Within PBEsol, MgZn2Ga2O6 (R3m) is found to have a hole effective mass (harmonic mean over directions) of 1.337 m_0, a Hill shear modulus of 49.10 GPa, a Young's modulus (Voigt–Reuss–Hill average) of 133.8 GPa, an elastic tensor component C11 of 233.8 GPa and an elastic tensor component C12 of 153.9 GPa.
Within r²SCAN, CuIn3P2S2 (P-4m2) (remark: doubtful: the gap is so narrow that the bands may be inverted) is found to have a hole effective mass (harmonic mean over directions) of 0.236 m_0.